First-principles data

initially clean Al(110) with 4.4 Br atoms added per nm², recoil ejection of AlBr from the surface, whole AlBr group kicked away from the surface along its normal, ligands shared with neighbours included, 7 Al-Al and 1 Br-Al surface bonds, Al 2.40 Å below the topmost atom, 0.90 nm² slab cell at 0 K, single trajectory, 2.917 eV recoil
functional: r²SCAN molecular dynamics
Δz of AlBr at 23.44 fs: 0.52 angstrom
Δz of AlBr at 50.71 fs: 1.05 angstrom
Δz of AlBr at 77.98 fs: 1.50 angstrom
Δz of AlBr at 116.94 fs: 2.05 angstrom
Δz of AlBr at 159.8 fs: 2.54 angstrom
Δz of AlBr at 210.44 fs: 3.01 angstrom